First-principles data

MS-PBEl predicts that orthorhombic Fe2Ru3CoAl6 (space group Amm2) has an electronic DOS in a window of about ±0.4 eV centered on the Fermi energy of 0.385 states/eV per atom, a spin polarization near the Fermi level of -38.60 % and a maximum local spin moment of 1.948 μB. DFT (r2SCAN) gives neutral V_Au in cubic ZrCo4Au (space group F-43m) (periodic cell with 24 atoms) an electronic DOS in a window of about ±0.4 eV centered on the Fermi energy of 0.943 states/eV per atom, a spin polarization near the Fermi level of -56.10 % and a maximum local spin moment of 1.804 μB. DFT (PBEsol) gives Al substituting for As (site 2 of 2) in La6GeAs3S2 (space group P-1) (1 in 9) an electronic DOS in a window of about ±0.4 eV centered on the Fermi energy of 0.402 states/eV per atom. DFT (r2SCAN) predicts that W_Ta in monoclinic TaRh (space group P21/m) (substituted fraction x = 1/16) has an electronic DOS in a window of about ±0.4 eV centered on the Fermi energy of 0.668 states/eV per atom. DFT (PBEsol) predicts that orthorhombic FeSnPb (space group Ima2) has an electronic DOS in a window of about ±0.4 eV centered on the Fermi energy of 0.729 states/eV per atom, a spin polarization near the Fermi level of -31.36 % and a maximum local spin moment of 1.998 μB. DFT (PBEsol) gives NbTi3O8 (space group C2/m) an electronic DOS in a window of about ±0.4 eV centered on the Fermi energy of 0.470 states/eV per atom. DFT (PBEsol) predicts that monoclinic V10Mo (space group C2/m) has an electronic DOS in a window of about ±0.4 eV centered on the Fermi energy of 1.472 states/eV per atom. MS-B86bl gives neutral Ca_Al in rhombohedral Ca2PtAl3 (space group R-3m) (periodic cell with 24 atoms) an electronic DOS in a window of about ±0.4 eV centered on the Fermi energy of 0.455 states/eV per atom. hybrid DFT (HSE06) predicts that Si_Al (site 2 of 4) in monoclinic Hf3NbAl8 (space group Cm) (substituted fraction x = 1/24) has an electronic DOS in a window of about ±0.4 eV centered on the Fermi energy of 0.357 states/eV per atom. DFT (r2SCAN) predicts that Se_S in orthorhombic Ti7As2S2 (space group Imm2) (substituted fraction x = 1/6) has an electronic DOS in a window of about ±0.4 eV centered on the Fermi energy of 0.624 states/eV per atom. HISS gives P_C in tetragonal MgLa2CoC (space group P4/mmm) (substituted fraction x = 1/6) an electronic DOS in a window of about ±0.4 eV centered on the Fermi energy of 0.527 states/eV per atom. rev-vdW-DF2 predicts that trigonal SrCaZn2Sn2 (space group P3m1) has an electronic DOS in a window of about ±0.4 eV centered on the Fermi energy of 0.167 states/eV per atom. r2SCAN-L gives Chevrel-phase Mo6AgSe8 an electronic DOS in a window of about ±0.4 eV centered on the Fermi energy of 0.571 states/eV per atom. SCAN+rVV10 gives a neutral Mo vacancy (site 2 of 3) in Mo4NiCuAl10 (space group Pmmm) (32-atom cell) an electronic DOS in a window of about ±0.4 eV centered on the Fermi energy of 0.343 states/eV per atom. HSE12 gives cubic Sr2MgZn (space group Fm-3m) an electronic DOS in a window of about ±0.4 eV centered on the Fermi energy of 0.654 states/eV per atom. DFT (PBEsol) predicts that neutral V_Pt in tetragonal U2PtC2 (space group I4/mmm) (periodic cell with 25 atoms) has an electronic DOS in a window of about ±0.4 eV centered on the Fermi energy of 1.820 states/eV per atom, a spin polarization near the Fermi level of 54.47 %, a total spin moment m_s of the cell of 12.48 μB and a maximum local spin moment of 0.926 μB. DFT (r2SCAN) predicts that orthorhombic ScNi2Ge3 (space group Fmmm) has an electronic DOS in a window of about ±0.4 eV centered on the Fermi energy of 0.480 states/eV per atom. DFT (r2SCAN) gives Br_S in cubic PdBiS (space group P213) (substituted fraction x = 1/8) an electronic DOS in a window of about ±0.4 eV centered on the Fermi energy of 0.319 states/eV per atom. DFT (PBEsol) predicts that In_Zn in cubic MgNi4Zn (space group F-43m) (substituted fraction x = 1/4) has an electronic DOS in a window of about ±0.4 eV centered on the Fermi energy of 0.976 states/eV per atom. DFT (PBEsol) gives a neutral Pt vacancy (site 1 of 4) in V2Pt9Au (space group P4/mmm) (24-atom cell) an electronic DOS in a window of about ±0.4 eV centered on the Fermi energy of 1.012 states/eV per atom, a spin polarization near the Fermi level of 12.52 % and a maximum local spin moment of 0.281 μB. DFT (LDA) predicts that C15 TiCr2 has an electronic DOS in a window of about ±0.4 eV centered on the Fermi energy of 0.710 states/eV per atom. HISS gives Sn_Bi in orthorhombic Sc4ZrNi2Bi (space group Fmmm) (substituted fraction x = 1/4) an electronic DOS in a window of about ±0.4 eV centered on the Fermi energy of 0.637 states/eV per atom. hybrid DFT (HSE06) predicts that neutral Al_Pt (next to 1 Al, 2 Ge, 4 Pt and 4 Sc) in orthorhombic Sc2Pt4AlGe (space group Amm2) (periodic cell with 24 atoms) has an electronic DOS in a window of about ±0.4 eV centered on the Fermi energy of 0.256 states/eV per atom. TM predicts that Ru_Fe in cubic FeIr3 (space group Pm-3m) (substituted fraction x = 1/8) has an electronic DOS in a window of about ±0.4 eV centered on the Fermi energy of 1.073 states/eV per atom, a spin polarization near the Fermi level of 18.50 %, a total spin moment m_s of the cell of 23.3 μB and a maximum local spin moment of 2.969 μB. HSEsol gives Lu substituting for Y (site 2 of 2) in Y3GeTe2 (space group C2/m) (1 in 18) an electronic DOS in a window of about ±0.4 eV centered on the Fermi energy of 0.285 states/eV per atom. r2SCAN+D3(BJ) predicts that Pd_In in cubic Ba2InReO6 (space group Fm-3m) (substituted fraction x = 1/4) has an electronic DOS in a window of about ±0.4 eV centered on the Fermi energy of 0.152 states/eV per atom, a spin polarization near the Fermi level of 89.37 %, a total spin moment m_s of the cell of 5 μB and a maximum local spin moment of 1.109 μB. BEEF-vdW gives tetragonal MgLa2Sn9 (space group P4/mmm) an electronic DOS in a window of about ±0.4 eV centered on the Fermi energy of 0.533 states/eV per atom. DFT (PBEsol) gives neutral W_Ta in monoclinic TaW4Mo (space group P21/m) (periodic cell with 24 atoms) an electronic DOS in a window of about ±0.4 eV centered on the Fermi energy of 0.431 states/eV per atom. SCAN gives tetragonal SrMg2Sn2 (space group P4/nmm) an electronic DOS in a window of about ±0.4 eV centered on the Fermi energy of 0.218 states/eV per atom. DFT (PBEsol) predicts that neutral V_Nb in rhombohedral NbMo6 (space group R-3) (periodic cell with 35 atoms) has an electronic DOS in a window of about ±0.4 eV centered on the Fermi energy of 0.637 states/eV per atom. DFT (r2SCAN) predicts that triclinic V3Cr6Mo3Ge4 (space group P1) has an electronic DOS in a window of about ±0.4 eV centered on the Fermi energy of 0.600 states/eV per atom and an E_mix (ref. Cr3Mo3Ge2 and V3Cr3Ge2, both R32) of -3.208 meV per atom. DFT (PBEsol) gives V (space group Im-3m) an electronic DOS in a window of about ±0.4 eV centered on the Fermi energy of 1.633 states/eV per atom.